Computed values

Crystal, Symmetry, Case, Theory, Remark, Result
alpha-Al2O3, R-3c, "Ge on Al's site next to interstitial H, charge -1, spin 1/2, about C3 symmetry, nucleus: O with 3 Al at 1.80 to 1.90 Å, 2.46 Å from the atom with the most spin, mean of 3 alike", r2SCAN on HSE06 geometries, in a test radical the isotropic part was over 25% off the all-electron value, isotropic ¹⁷O hyperfine coupling a -53.8 MHz; axial ¹⁷O hyperfine coupling b (A∥ = a + 2b) -10.5 MHz
monoclinic HfO2, #14, "S substituting for O (S_O), charge +1, spin 1/2, on the O site with 3 Hf at a mean 2.08 Å, about C1 symmetry, nucleus: O with 3 Hf at 2.07 to 2.14 Å, 2.58 Å from the atom with the most spin", DD-PBE0 on HSE06 geometries, this charge is never the stable one, isotropic ¹⁷O hyperfine coupling a -5.54 MHz; axial ¹⁷O hyperfine coupling b (A∥ = a + 2b) -4.47 MHz; quadrupole coupling eQVzz/h of ¹⁷O -1.33 MHz; net spin on the atom (in its Voronoi cell) 0.026 electrons
monoclinic Ga2O3, -, "Mg substituting for Ga (Mg_Ga), charge 0, spin 1/2, on the Ga site with 6 O at a mean 2.00 Å, about C1 symmetry, nucleus: O with 2 Ga at 1.81 to 1.82 Å and 1 Mg at 1.98 Å, 2.86 Å from the atom with the most spin", DFT-HSE06, -, isotropic ¹⁷O hyperfine coupling a -6.13 MHz; axial ¹⁷O hyperfine coupling b (A∥ = a + 2b) -5.85 MHz; quadrupole coupling eQVzz/h of ¹⁷O 5.49 MHz; field-gradient asymmetry η 0.58; net spin on the atom (in its Voronoi cell) 0.032 electrons; net s spin on the atom (in its PAW sphere) 0.001 electrons
baddeleyite (ZrO2), -, "Sb substituting for Zr (Sb_Zr), charge 0, spin 1/2, about C1 symmetry, nucleus: O with 3 Zr at 2.15 to 2.27 Å and 1 Sb at 2.28 Å, 2.28 Å from the atom with the most spin", PBEsol on HSE06 geometries, this charge is never the stable one, isotropic ¹⁷O hyperfine coupling a -36.5 MHz; axial ¹⁷O hyperfine coupling b (A∥ = a + 2b) -8.12 MHz; quadrupole coupling eQVzz/h of ¹⁷O -2.50 MHz; net spin on the atom (in its Voronoi cell) 0.062 electrons
α-quartz SiO2, #154, "complex of N substituting for O and B substituting for Si (N_O–B_Si), charge -1, spin 1/2, about C1 symmetry, nucleus: O with 2 Si at 1.60 to 1.63 Å, 2.73 Å from the atom with the most spin, the lower in isotropic coupling's size of 2 such", PBEsol on HSE06 geometries, -, isotropic ¹⁷O hyperfine coupling a -4.38 MHz; axial ¹⁷O hyperfine coupling b (A∥ = a + 2b) -1.29 MHz; quadrupole coupling eQVzz/h of ¹⁷O -5.22 MHz; net spin on the atom (in its Voronoi cell) 0.007 electrons
ordered Hf0.5Zr0.5O2, #7, "Fe substituting for Hf (Fe_Hf), polar orthorhombic phase, Hf and Zr in alternate (001) planes, charge -1, spin 5/2, about C1 symmetry, nucleus: O with 2 Zr at 2.10 to 2.23 Å, 1 Fe at 2.17 Å and 1 Hf at 2.24 Å, 2.17 Å from the atom with the most spin", r2SCAN on HSE06 geometries, in a test radical the isotropic part was over 25% off the all-electron value, isotropic ¹⁷O hyperfine coupling a -10.0 MHz; axial ¹⁷O hyperfine coupling b (A∥ = a + 2b) -2.92 MHz
cubic In2O3, -, "In-site vacancy (V_In), charge +1, spin 1, on the In site with 6 O at a mean 2.19 Å, about C1 symmetry, nucleus: O with 3 In at 2.07 to 2.13 Å, 2.98 Å from the atom with the most spin", r2SCAN on HSE06 geometries, "a lower, rearranged state exists; the state is in doubt; in a test radical the isotropic part was over 25% off the all-electron value", isotropic ¹⁷O hyperfine coupling a -7.03 MHz; axial ¹⁷O hyperfine coupling b (A∥ = a + 2b) -6.91 MHz
ZnGaInO4, #10, "Ga-site vacancy (V_Ga), Ga and Zn ordered in rows, charge -2, spin 1/2, about Cs symmetry, nucleus: O with 2 Ga at 1.91 Å and 1 Zn at 1.99 Å, 2.59 Å from the atom with the most spin, mean of 2 alike", DD-PBE0 on HSE06 geometries, "this charge is never the stable one; a lower, rearranged state exists; the state is in doubt", isotropic ¹⁷O hyperfine coupling a -7.19 MHz; axial ¹⁷O hyperfine coupling b (A∥ = a + 2b) -6.92 MHz; quadrupole coupling eQVzz/h of ¹⁷O 4.88 MHz; net spin on the atom (in its Voronoi cell) 0.035 electrons
sinoite (Si2N2O), -, "complex of interstitial H and C substituting for N (H_i–C_N), charge -1, spin 1/2, about C1 symmetry, nucleus: O with 2 Si at 1.60 to 1.64 Å, 2.34 Å from the atom with the most spin", PBEsol on HSE06 geometries, this charge is never the stable one, isotropic ¹⁷O hyperfine coupling a -41.7 MHz; axial ¹⁷O hyperfine coupling b (A∥ = a + 2b) -8.01 MHz; quadrupole coupling eQVzz/h of ¹⁷O -4.95 MHz; net spin on the atom (in its Voronoi cell) 0.052 electrons